optB86b-vdW on r2SCAN geometries predicts that Fe migration by the vacancy mechanism in TiC [Fm-3m] (on Ti's site, paired with a vacancy of Ti) has a magnetic moment of Fe at the transition state of 1.10 μB.
PBEsol on r2SCAN geometries predicts that Fe diffusion by exchange with a vacancy in Ta (elemental tantalum) [No. 229] (occupying the Ta lattice site, associated with a missing Ta atom) has a magnetic moment of Fe at the transition state of 1.72 μB.